Calculated properties

Co4VTi3(1 1 0) [P4/mmm], 4.1 Å thick film by DFT (PBEsol) → magnetic moment per atom 0.00 μB/atom
Cu2Ag3Co(11-20) [P3m1], 6.8 Å thick film by DFT (PBEsol) → magnetic moment per atom 0.29 μB/atom
AlNi5(10-10) [P-62m], 14.9 Å thick film by HSE06 hybrid DFT → magnetic moment per atom 0.56 μB/atom
NiPdPtFe [I-4m2] by BEEF-vdW → magnetic moment per atom 1.07 μB/atom
MnO2(1 1 0) [I4/m], 13.7 Å thick film by r2SCAN meta-GGA (remark: not the ground state) → magnetic moment per atom 1.00 μB/atom
Cr2TeO6, (001) film, thickness: approx. 9 Å by DFT (PBEsol) → magnetic moment per atom 0.44 μB/atom
Ni5Pt2(0 0 1) [C2/m], 11.3 Å thick film by HSE06 hybrid DFT (remark: doubtful: the cells may be in different spin or electronic states, so their differences needn't come from the stated change) → magnetic moment per atom 0.83 μB/atom
MnMgF4(0 0 1) [C2/c], 7.3 Å thick film by HSE06 hybrid DFT → magnetic moment per atom 0.83 μB/atom